Simulation summary

BaNiOSe (Cmcm) / PBE / volume: 21 Å³ per atom
Cu6InAuS4 (R-3) / PBEsol / volume: 16 Å³ per atom
FePtNi (I4mm) / PBE / volume: 13 Å³ per atom
HgMnHfF7 (Cmcm) / PBE+U / volume: 15 Å³ per atom
RuCoNiSi6 (P3m1) / MACE-MPA-0 (machine-learned potential) / volume: 14 Å³ per atom
ordered Ge0.5Si0.5O2 (Pmma) / r2SCAN / volume: 19 Å³ per atom
RuAl2 (I4/mmm), at 5 GPa / TPSS / volume: 13 Å³ per atom
VTaO4 (Cmmm), -1.2% uniaxial strain along [001] / PBE / volume: 11 Å³ per atom